Calculated properties

monoclinic TlZn2I5 (C2), cell parameters taken from CsZn2I5 | HSE | mean distance to the nearest neighbour 2.696 Å | mean distance from the Tl site to its 14 nearest neighbours 4.509 Å